Computed values

With r²SCAN+rVV10, we obtain for the reaction Si-H* + SiCl4 → Si-SiCl3* + HCl (ligand exchange on a hydrogen-ended surface) on hydrogen-terminated Si(111) surface with one H atom bonded to each topmost Si (cell area 1.15 nm²) a length of the new Si-Si bond in the product of 2.36 Å.